Simulation summary

| formula | case | functional | highest harmonic wavenumber [cm-1] |
|---|---|---|---|
| [Ni(CO3)(H2O)4]⁰(aq) | distorted octahedral, triplet, ligand bound by 2 O; ligand, in any protonation state: carbonate | B3LYP-D4/C-PCM with no outer waters | 3827 |
| aqueous [Ni(C2H4N4)(H2O)5]²⁺ ion | octahedral, triplet, ligand bound by 1 ring N, protonated at ring N; ligand, in any protonation state: 3-amino-1,2,4-triazole | B3LYP-D4/C-PCM with no outer waters | 3825 |
| aqueous [Ru(NH3)2(OH)(H2O)3]²⁺ ion | octahedral, one unpaired electron | B3LYP-D4/C-PCM with no outer waters | 3807 |
| [VO2(C2H4NO2)(H2O)]⁰(aq) | distorted trigonal bipyramidal, singlet, ligand bound by 1 amine N and 1 carboxyl O; ligand, in any protonation state: glycinate | B3LYP-D4/C-PCM with no outer waters | 3797 |
| aqueous [Ru(C2H7NO)(H2O)4]³⁺ | octahedral, doublet, ligand bound by 1 alcohol OH and 1 amine N, protonated at coordinated alcohol O; ligand, in any protonation state: ethanolamine | B3LYP-D4/C-PCM with no outer waters | 3792 |
| aqueous [Ti(NO3)(OH)(H2O)4]²⁺ ion | pentagonal bipyramidal, singlet, ligand bound by 2 O; ligand, in any protonation state: nitrate | B3LYP-D4/C-PCM with no outer waters | 3814 |
| [WO2(C3H2O4)(OH)(H2O)]- (solvent: water) | distorted octahedral, singlet, ligand bound by 2 carboxyl O; ligand, in any protonation state: malonate | B3LYP-D4/C-PCM with no outer waters | 3821 |
| aqueous [Hf(C2O4)2(H2O)4] | square antiprismatic, singlet, ligand bound by 4 carboxyl O; ligand, in any protonation state: oxalate | B3LYP-D4/C-PCM with no outer waters | 3817 |
| [Au(OH)(H2O)]⁰(aq) | linear structure, 2S + 1 = 1 | B3LYP-D4/C-PCM with no outer waters | 3784 |
| [AgCl3]2- (solvent: water) | trigonal planar, singlet | B3LYP-D4/C-PCM with no outer waters | 191 |
| aqueous [Y(C6H5O7)(H2O)5] | dodecahedral, singlet, ligand bound by 1 alcohol OH and 2 carboxyl O, protonated at coordinated alcohol O; ligand, in any protonation state: citrate | B3LYP-D4/C-PCM with no outer waters | 3838 |
| aqueous [Fe(C6H5O3)(H2O)4]²⁺ ion | octahedral, sextet, ligand bound by 1 carbonyl O and 1 phenolic O; ligand, in any protonation state: maltolate | B3LYP-D4/C-PCM with no outer waters | 3812 |
| [CrO3Cl]- (solvent: water) | T-4 geometry, singlet spin state | B3LYP-D4/C-PCM with no outer waters | 986 |
| aqueous [Pb(C3H4N2)(H2O)4]²⁺ ion | roughly square pyramidal, singlet, ligand bound by 1 ring N, protonated at ring N; ligand, in any protonation state: pyrazole | B3LYP-D4/C-PCM with no outer waters | 3843 |
| [Ca(C2O4)(H2O)6]⁰(aq) | dodecahedral, singlet, ligand bound by 2 carboxyl O; ligand, in any protonation state: oxalate | B3LYP-D4/C-PCM with no outer waters | 3853 |
| aqueous [Ga(C6H5N3)(OH)(H2O)4]²⁺ ion | octahedral, singlet, ligand bound by 1 ring N, protonated at ring N; ligand, in any protonation state: benzotriazole | B3LYP-D4/C-PCM with no outer waters | 3814 |
| [Rh(OH)3(H2O)3]⁰(aq) | octahedral, S = 0 | B3LYP-D4/C-PCM with no outer waters | 3797 |
| aqueous [TeO2F(OH)3]²⁻ | octahedral, singlet | B3LYP-D4/C-PCM with no outer waters | 3754 |
| aqueous [Ni(H3SiO4)2(H2O)4] | octahedral, triplet, ligand bound by 1 O and 1 OH, protonated at O ×5 and coordinated O; ligand, in any protonation state: silicate | B3LYP-D4/C-PCM with no outer waters | 3824 |
| Sr(OH)(H2O)7⁺ (aq) | distorted square antiprismatic, singlet | B3LYP-D4/C-PCM with no outer waters | 3848 |
| aqueous [WO(OH)2(H2O)3]²⁺ ion | singlet state, distorted octahedral geometry | B3LYP-D4/C-PCM with no outer waters | 3793 |
| [Zn(C6H4O2)(H2O)4]⁰(aq) | octahedral, singlet, ligand bound by 2 phenolic O; ligand, in any protonation state: catecholate | B3LYP-D4/C-PCM with no outer waters | 3832 |
| aqueous [CeBr(H2O)8]²⁺ ion | tricapped trigonal prismatic, doublet | B3LYP-D4/C-PCM with no outer waters | 3841 |
| aqueous C6H10N3O2⁺ | singlet, protonated at amine N and ring N ×2; ligand, in any protonation state: L-histidinate | B3LYP-D4/C-PCM with no outer waters | 3580 |